First-principles data

* Rb<sub>2</sub>PbHfSe<sub>4</sub> (rubidium lead hafnium selenide) (space group P1): B3PW91 calculated VBM–CBM gap 1.96 eV
* C<sub>16</sub>H<sub>8</sub>O<sub>3</sub> (space group P2<sub>1</sub>2<sub>1</sub>2<sub>1</sub>): r2SCAN+rVV10 CBM effective mass 2.32 m₀
* InBiSb2S3Te3 (space group Pm): rev-vdW-DF2 volume per atom 28.7 Å3/atom
* GaAl<sub>3</sub>SbAs<sub>3</sub> (space group P3m1), +2.4% biaxial strain in the (0001) plane, other dimensions held: HSE06 calculated direct gap E<sub>g</sub>,dir 0.532 eV, strain energy per atom 13.97 meV atom⁻¹, average in-plane stress (tensile positive) 3.642 GPa
* Co5Ge3 (space group Cmmm), +1.2% biaxial strain in the (010) plane: r2SCAN magnetization M 0.25 μB/atom
* Nb<sub>2</sub>TaSiGe<sub>5</sub> (space group C2), +1.2% biaxial strain in the (001) plane: LDA electronic density of states near the Fermi level (within about 0.2 eV) 0.385 states/eV per atom
* LaSb<sub>2</sub>O<sub>4</sub>Cl (space group P4/mmm): HSE12 calculated VBM–CBM gap 1.70 eV
* WZnGa<sub>2</sub> intermetallic (space group I-4m2): SevenNet-0 (machine-learned potential) E<sub>form</sub> 0.08 eV/atom